rhombohedral Cd4ZnS2Te3 [R3m] was studied in Stillinger-Weber (force field), where its mean atomic volume equals 29 Å^3/atom.